Simulation summary

crystal & symmetry & theory & effective density of states in the valence band at 300 K [cm⁻³] & E(VB) − E(VB−1) in the spin channel of the valence-band maximum [eV] \\
\hline
NaScPuBr6 & P-31c & r2SCAN+rVV10 & 4.3e+20 & 0.00 \\